First-principles data

When Se on Ge's site at the 30° Shockley partial in Ge (Fd-3m) (Burgers vector 1/6⟨112⟩, line along ⟨110⟩, glide plane (111), core structure: glide set, with its core atoms paired along the line, one defect per 16.1 Å of line) is calculated with DFT (r2SCAN) (remark: not checked against measurements), the Fermi level above the bulk VBM at which the defect in the bulk changes between charge states +2 and +1 is 0.10 eV.
When the Li-Sr pair (Li_i–Sr_Hf) in baddeleyite-type HfO2 (spin magnetic moments of 0 and 1 μB in charge states +1 and 0, respectively) is calculated with HISS (remark: one charge is never the lowest (negative U)), the total mass-weighted distortion ΔQ (+1/0) is 7.83 amu^½ Å and the largest atom displacement on changing charge state, +1/0 is 1.51 angstrom.
When a Ga atom (bonded to 4 O at 1.82 to 1.86 Å) (the 2nd highest in coupling of 3 such) in amorphous phase of In-Ga-Zn-O with 1:1:2 cation stoichiometry (undefected host, quenched structure no. 7) is calculated with r2SCAN with semicore states (remark: such values missed their lab check; a learned potential made the glass), the C_Q(⁷¹Ga) is -10.5 MHz.
When the N-Zr pair (N_i–Zr_Al) in AlN (charge +1, spin 1/2, about C1 symmetry, nucleus: Al with 4 N at 1.79 to 1.86 Å, 1.79 Å from the atom with the most spin) is calculated with r2SCAN on HSE06 geometries, the e²qQ/h of ²⁷Al is 5.34 MHz and the spin density integrated over the atom's Voronoi cell is 0.003 electrons.
We ran r2SCAN+rVV10 + harmonic transition-state theory on rescaled r2SCAN geometries and vibrations on Ar interstitial migration in orthorhombic Si2Zr (Cmcm, #63) (Ar replacing Si at rest, the Si atom expelled, D along [010] (slowest direction)) (remark: not checked against measurements; the small cell strains the saddle, raising its energy; one saddle of the network is mostly a move of host atoms, with an assumed prefactor; most of the impurity would be trapped at vacancies, so a measured diffusivity would be lower; reaching this path from the most stable site may cost more) and found that its log10 diffusivity (m²/s, T = 100 °C) is -57.6, its log10 diffusivity (m²/s, T = 400 °C) is -34.9, its log10 diffusivity (m²/s, T = 800 °C) is -24.3, its Arrhenius activation energy E_a of diffusion at 400 °C is 3.77 eV and its log10 of the diffusion pre-exponential factor D_0 (m²/s) at 400 °C is -6.6.
When the N-N pair (NC–NC) in 4H-CSi (P63mc, #186) (lowest-energy configuration for each charge state) is calculated with hybrid DFT (HSE06) (remark: the pair may not be bound; not checked against measurements), the change in charged-state formation energy at E_F = VBM, q = +1, hydrostatic ΔV/V = -1.5% is -101 meV, the change in defect formation energy at -2% biaxial strain in the (001) plane for charge state +1, with the Fermi level at the VBM is -142 meV and the change in defect formation energy at -1% strain under uniaxial stress along [100] for charge state +1, most favorable orientation, Fermi level at the VBM is -8 meV.
When the aqueous cleavage of the Si-O bond of Si(OSiH3)(OH)2-OSiH3 (a cluster model of SiO2) by acid hydrolysis with H3O⁺ (4 further explicit waters, etchant at 1 mol/L, associative path) is calculated with ωB97M-V/SMD//B3LYP-D4 (remark: this method missed its lab check; probably too high, as the hydronium must stay beside the bond), the electronic complexation energy (reactant complex minus separated reactants) is -43.0 kJ mol⁻¹, the electronic energy ΔE of the first TS (formation of the silicon-oxygen bond) with the isolated reactants as zero is -6.2 kJ mol⁻¹, the E_el(INT1, adduct) − E_el(separated reactants) is -3.8 kJ mol⁻¹, the electronic energy of the second transition state (hydrogen transfer) with respect to the isolated reactants is 12.4 kJ mol⁻¹, the electronic energy ΔE of intermediate 2 (adduct) referenced to the free reactants is 7.7 kJ mol⁻¹ and the E_el(INT3, adduct) − E_el(separated reactants) is 9.0 kJ mol⁻¹.
When a Ga atom (bonded to 3 Cl, and to O of the surface) of intact adsorbed GaCl3 on Si(100)-(2×1), with one OH and one H on each dimer, and every OH on the same side of the row (coverage 0.85 per nm²) is calculated with r2SCAN ΔSCF on r2SCAN+rVV10 geometries (remark: its lab check passed, but had no case like this; the surface is metastable, as it has a lower form; its calibration, in a metal, may not carry over), the Ga 2p3/2 binding energy (referenced to the vacuum level of the adsorbate-free surface, calibrated to one measured line) is 1123.24 eV.
When HfCp(NMe2)3 adsorbed on GaN(0001), with OH on three in four of the top Ga atoms and H2O on the rest (coverage 0.95 per nm², intact) is calculated with RPBE-D3//r2SCAN+rVV10 (remark: not checked against measurements; the slab has an unscreened polarization field; the surface is metastable, as it has a lower form), the adsorption energy E_ads (negative = exothermic) is -0.70 eV.
When the gas-phase silylation reaction RhCl3 + SiHCl3 → Rh(SiCl3)Cl2 + HCl is calculated with transition-state theory with Eckart tunneling on PBE0-D3(BJ)//ωB97X-D3(BJ) (remark: not checked against measurements; a ground state's spin is unsure; overstated, as the saddle lies below the reactants), the log10 k at 100 °C (high-pressure limit, k in cm³ molecule⁻¹ s⁻¹) is -9.6, the log10 k at 200 °C (high-pressure limit, k in cm³ molecule⁻¹ s⁻¹) is -9.6, the log10 k at 300 °C (high-pressure limit, k in cm³ molecule⁻¹ s⁻¹) is -9.6 and the log10 k at 400 °C (high-pressure limit, k in cm³ molecule⁻¹ s⁻¹) is -9.9.
We ran harmonic transition-state theory on r2SCAN+rVV10//rev-vdW-DF2 on CH2CC(ads) → CHCC(ads) + H(ads) on RuAl(110) with mixed Al/Ru termination (remark: the same calculation in rev-vdW-DF2 missed its lab check on barriers; the slab's lower magnetic state isn't used) and found that its log₁₀ of the forward rate constant k_f (s⁻¹) at 200 °C is 9.6, its log₁₀ of the forward rate constant k_f (s⁻¹) at 300 °C is 10.2, its log₁₀ of the forward rate constant k_f (s⁻¹) at 400 °C is 10.6 and its log10(k_rev/s⁻¹) at 300 °C, per site at unit coverages is 6.3.
When the wet-etch step in which aqueous HF2⁻ breaks the Mo-O bond of the MoO3 cluster model MoO2(OH)-OMoO2OH (1 further explicit water, [etchant] = 1 M, path with the metal binding the incoming group first) is calculated with ωB97M-V/C-PCM//B3LYP-D4 (remark: this method missed its lab check; includes the metal's uptake of water; the metal may hold too few waters; with so few waters the separated reactants lie too high, so the etchant seems too reactive; forms with a further bridge, which can be much lower, were left out), the G_rel of the reactant complex (RC) at 25 °C, with the infinitely separated reactants set to zero is -21.8 kJ mol⁻¹, the Gibbs free energy of the first transition state (Mo-F bond formation and H transfer) relative to the separated reactants at 25 °C is -11.0 kJ mol⁻¹, the G(first intermediate) − G(separated reactants) at 25 °C (intermediate with the bond intact and a new non-water group on the metal) is -63.7 kJ mol⁻¹, the ΔG_TS2 (Mo-F bond forming + H transfer, T = 25 °C, relative to the free reactants) is -54.7 kJ mol⁻¹, the Gibbs energy of the 2nd intermediate with respect to the infinitely separated reactants at 25 °C (bond retained, new group other than water coordinated to the metal) is -72.5 kJ mol⁻¹ and the free energy of the third transition state (Mo-O bond breaking with hydrogen transfer) with respect to the isolated reactants at 25 °C is -40.8 kJ mol⁻¹.
We ran r2SCAN+rVV10//rev-vdW-DF2 on the CH2C adsorbate on Ir(100) (remark: the same calculation in rev-vdW-DF2 missed its lab check) and found that its E_form using CH4 gas and H2 gas as references is 1.42 eV.
When an O atom (bonded to 1 Ga and 2 Zn at 1.82 to 1.94 Å) in amorphous In-Ga-Zn oxide (In:Ga:Zn = 5:1:6) (defect-free, quenched sample 5) is calculated with LAK on r2SCAN geometries (remark: such values missed their lab check; a learned potential made the glass), the ¹⁷O quadrupole coupling C_Q (eQV_zz/h) is 4.85 MHz.
We ran DFT-PBEsol on the band of the Si-O stretch of OH bonded to Si (mixed with the motion of the slab's own bonds; one mode per cell) at the reacting site before the step O-HfCl3* + H2 → O-HfHCl2* + HCl (earlier: HfCl4 binds at O-H and loses Cl as HCl) on hydroxylated α-cristobalite SiO2(101) (single silanols, 4.9 OH/nm²) (cell area 1.6 nm²) (remark: not checked against measurements; rough, from few k-points) and found that its IR intensity per cell summed over both in-plane directions is 22 km/mol.
When the reaction Ru(dmbd)(CO)3(g) + 2 HCHO(g) → Ru(s) + 3 C2H2(g) + 5 CO(g) + 4 H2(g) (dmbd: 2,3-dimethylbutadiene) is calculated with RPBE//rev-vdW-DF2 (remark: this method missed its lab check, putting depositions too far uphill), the ΔE_rxn (electronic) is 10.27 eV, the Gibbs free energy change at 200 °C for gaseous reactants and products each at 1 bar is 2.99 eV, the Gibbs free energy change at 300 °C for gaseous reactants and products each at 1 bar is 1.73 eV and the Gibbs free energy change at 400 °C for gaseous reactants and products each at 1 bar is 0.46 eV.